First-principles data

Ta at the Σ3(111)[1-10] coherent twin boundary in fcc Cu (1.51 solute atoms per nm²) was studied in r²SCAN (remark: this method missed its lab check; the solute's site lies off the boundary plane), where its segregation energy from its most stable site in bulk Cu (negative if bound) (most stable site) equals -0.01 eV.